First-principles data

the reaction Al(C2H5)Br2* → AlBr2* + C2H5* on Al/Sc-terminated Al3Sc(111) / r2SCAN+rVV10//rev-vdW-DF2 (remark: the same calculation in rev-vdW-DF2 missed its lab check) / activation barrier from the adsorbed reactant 0.94 eV / energy of the transition state relative to the gas-phase reactant -1.17 eV
H-transfer step from adsorbed CHCHCHCHCHCH to the Rh(111) surface, CHCHCHCHCHCH* → CHCHCHCHCHC* + H* / rev-vdW-DF2 (remark: this method missed its lab check) / activation barrier from the adsorbed reactant 0.40 eV
formation of cyclo[C(CCH)CHCHCHCH]* and H* from cyclo[C(CHCH)CHCHCHCH]* on the Mo(110) facet / RPBE//rev-vdW-DF2 / activation barrier from the adsorbed reactant 0.63 eV
loss of one H atom from adsorbed CH$_{2}$N to the Co/Si-terminated CoSi(100) surface, leaving HCN* and H* / rev-vdW-DF2 (remark: this method missed its lab check) / activation barrier from the adsorbed reactant 0.99 eV
loss of one F atom from adsorbed Al(C$_{2}$H$_{5}$)F$_{2}$ to the Al/Co-terminated CoAl(110) surface, leaving Al(C$_{2}$H$_{5}$)F* and F* / RPBE//rev-vdW-DF2 / activation barrier from the adsorbed reactant 0.64 eV / energy of the transition state relative to the gas-phase reactant -0.29 eV
H-transfer step from adsorbed CH$_{3}$CH$_{2}$CH$_{2}$C to the Ru(0001) surface, CH$_{3}$CH$_{2}$CH$_{2}$C* → CH$_{3}$CH$_{2}$CHC* + H* / rev-vdW-DF2 (remark: this method missed its lab check) / activation barrier from the adsorbed reactant 0.32 eV
reaction chain-C6* → 2 CCC* on Si-terminated tetragonal WSi2(112), chain-C6: a chain of bare carbon atoms / RPBE//rev-vdW-DF2 / activation barrier from the adsorbed reactant 2.52 eV
the reaction NH* → H* + N* on Hf/N-terminated HfN(100) / RPBE//rev-vdW-DF2 (remark: the program warned about an electronic state) / activation barrier from the adsorbed reactant 2.30 eV
reaction Ti(N(CH3)2)Cl2* → Ti(N(CH3)2)Cl* + Cl* on Al-terminated γ-TiAl(110) / RPBE//rev-vdW-DF2 (remark: may include the slab's own magnetism) / activation barrier from the adsorbed reactant 0.41 eV
the reaction MoO* → Mo* + O* on Si-terminated hexagonal MoSi2(10-11) / rev-vdW-DF2 (remark: this method missed its lab check; the saddle has no imaginary mode on a rigid slab; the barrier may be far too high, as the path may not begin at the reactant's lowest pose) / activation barrier from the adsorbed reactant 0.93 eV
decomposition of adsorbed Ta(NH)I$_{4}$ to adsorbed Ta(NH)I$_{3}$ and adsorbed I on the nitrogen-terminated (10$\bar{1}$1) face of ε-TaN / r2SCAN+rVV10//rev-vdW-DF2 (remark: the same calculation in rev-vdW-DF2 missed its lab check; a reactant or product has no intact minimum) / activation barrier from the adsorbed reactant 0.05 eV
scission of CH$_{3}$N(CH$_{3}$)CH$_{2}$C(CH$_{3}$)O* into CH$_{3}$N(CH$_{3}$)CHC(CH$_{3}$)O* and H* on the (100) face of the δ phase of Ni$_{2}$Si terminated by Ni (axes b < a < c) / rev-vdW-DF2 (remark: this method missed its lab check) / activation barrier from the adsorbed reactant 0.86 eV / energy of the transition state relative to the gas-phase reactant -1.16 eV
reaction (Cp)* → CHCHCHCHCH* on Si-terminated C49-TiSi2(021) (axes a < c < b) / optB88-vdW//rev-vdW-DF2 (remark: the same calculation in rev-vdW-DF2 missed its lab check) / activation barrier from the adsorbed reactant 0.97 eV
elementary step Al(CH$_{3}$)BrCl* + * → Al(CH$_{3}$)Cl* + Br* on Al$_{3}$Ta(110) with Al termination / optB88-vdW//rev-vdW-DF2 (remark: the same calculation in rev-vdW-DF2 missed its lab check) / activation barrier from the adsorbed reactant 0.41 eV / energy of the transition state relative to the gas-phase reactant -1.62 eV
elementary step CH$_{3}$CCH$_{2}$* + * → CH$_{2}$CCH$_{2}$* + H* on NiSi$_{2}$(111) with Si termination / RPBE//rev-vdW-DF2 / activation barrier from the adsorbed reactant 1.17 eV
the reaction CO* → C* + O* on Al-terminated θ-CuAl2(001) / RPBE//rev-vdW-DF2 / activation barrier from the adsorbed reactant 0.49 eV / energy of the transition state relative to the gas-phase reactant 0.28 eV
H-transfer step from adsorbed Ir(CH$_{2}$CHCH$_{2}$)$_{3}$ to the Ir(211) surface, Ir(CH$_{2}$CHCH$_{2}$)$_{3}$* → Ir(CH$_{2}$CHCH$_{2}$)$_{2}$(CH$_{2}$CCH$_{2}$)* + H* / optB88-vdW//rev-vdW-DF2 (remark: the same calculation in rev-vdW-DF2 missed its lab check) / activation barrier from the adsorbed reactant 1.36 eV / energy of the transition state relative to the gas-phase reactant -3.97 eV
scission of CH$_{2}$N* into CH$_{2}$* and N* on Si-terminated MnP-type RhSi(011) (cell axes ordered b < a < c) / r2SCAN+rVV10//rev-vdW-DF2 (remark: the same calculation in rev-vdW-DF2 missed its lab check) / activation barrier from the adsorbed reactant 2.04 eV
the reaction CH2CH* → CH2* + CH* on Si-terminated Mo3Si(110) / rev-vdW-DF2 (remark: this method missed its lab check) / activation barrier from the adsorbed reactant 1.19 eV
the reaction RuO3(OH)* → RuO4* + H* on Al-terminated RuAl(100) / optB88-vdW//rev-vdW-DF2 (remark: the same calculation in rev-vdW-DF2 missed its lab check) / activation barrier from the adsorbed reactant 1.32 eV
Ti(NH)Br* fragmentation step giving TiBr* + NH* on a TiN(100) slab with an N/Ti mixed termination / r2SCAN+rVV10//rev-vdW-DF2 (remark: the same calculation in rev-vdW-DF2 missed its lab check; the saddle has no imaginary mode on a rigid slab) / activation barrier from the adsorbed reactant 2.64 eV
reaction Ru(PF3)* → Ru* + PF3* on Ru/Si-terminated CsCl-type RuSi(110) / optB88-vdW//rev-vdW-DF2 (remark: the same calculation in rev-vdW-DF2 missed its lab check; the saddle has no imaginary mode on a rigid slab; the surface itself rearranges; an earlier saddle may be higher) / activation barrier from the adsorbed reactant 0.91 eV
reaction Al(CH3CH(CH2)CH3)2(dmap)* → Al(CH3CH(CH2)CH3)2* + dmap* on Al/Ni-terminated NiAl(110), dmap: 1-dimethylamino-2-propoxide / RPBE//rev-vdW-DF2 (remark: only an estimate, as no saddle converged; the reactant is unbound in this method, so this means little) / activation barrier from the adsorbed reactant 0.77 eV
scission of chemisorbed Nb(CH$_{2}$) into adsorbed Nb and adsorbed CH$_{2}$ on Si-terminated NbSi$_{2}$(10$\bar{1}$2) / rev-vdW-DF2 (remark: this method missed its lab check) / activation barrier from the adsorbed reactant 0.77 eV